Calculated properties

Task: estimate the r²SCAN result for K3La2Ir2O12 (P-4).
Answer: net magnetic moment 0.00 μB per atom

Q: What does GGA-PBE give for BCsNa<sub>2</sub>O<sub>3</sub> (Pmmn)?
A: The net magnetic moment is 0.00 μB per atom.

Task: estimate the HSE result for Cu<sub>2</sub>LiNaTe<sub>2</sub> (P4mm).
Answer: net magnetic moment 0.00 μB per atom

Q: What does r²SCAN+D4 give for LiBr·H<sub>2</sub>O (P2)?
A: The net magnetic moment is 0.00 μB per atom.

Task: estimate the r²SCAN result for LuRe<sub>2</sub> (Fd-3m).
Answer: net magnetic moment 0.00 μB per atom

Task: estimate the r²SCAN result for Ba2ZrTiO6 (Fm-3m).
Answer: net magnetic moment 0.00 μB per atom

Q: What does r²SCAN give for KTlO2 (R-3m)?
A: The net magnetic moment is 0.00 μB per atom.

Task: estimate the r²SCAN+rVV10 result for Cs<sub>2</sub>S<sub>2</sub>O<sub>3</sub>·H<sub>2</sub>O (C2/m).
Answer: net magnetic moment 0.00 μB per atom

Task: estimate the r²SCAN result for YCuAs2 (P4/nmm).
Answer: net magnetic moment 0.00 μB per atom

Q: What does GGA-PBE give for RbZn4Sb3 (R-3m)?
A: The net magnetic moment is 0.00 μB per atom.

Q: What does GGA-PBE give for AgBa<sub>2</sub>O<sub>6</sub>Te (I4/m)?
A: The net magnetic moment is 0.09 μB per atom.

Task: estimate the r²SCAN result for O<sub>4</sub>VW (I4<sub>1</sub>md).
Answer: net magnetic moment 0.50 μB per atom

Task: estimate the HSE result for pyrochlore lutetium hafnate (Fd-3m).
Answer: net magnetic moment 0.00 μB per atom

Task: estimate the r²SCAN result for Ba2Pd3Si5 (Ibam).
Answer: net magnetic moment 0.00 μB per atom

Q: What does r²SCAN give for Co<sub>3</sub>Ge<sub>2</sub>Mn (P-3m1)?
A: The net magnetic moment is 1.01 μB per atom.

Task: estimate the r²SCAN result for Li<sub>2</sub>Ni<sub>5</sub>Si<sub>3</sub> (R-3m).
Answer: net magnetic moment 0.00 μB per atom